Task: estimate the PET-OMAD-S (machine-learned potential) result for rock-salt boron nitride (remark: doubtful: it includes the strain energy of another functional's geometry).
Answer: formation energy 0.30 eV/atom
In the lab, BN (phase not stated) shows a formation enthalpy of -59.97 kcal/mol (298 K, crystalline, fluorine bomb calorimetry).

Task: estimate the PBEsol result for NiPd2PtSi4 (Pm, no. 6) (-1% biaxial strain in the (010) plane).
Answer: longest distance from Ni to its first shell of neighbours 2.815 Å and strain normal to the (010) plane 1.316 %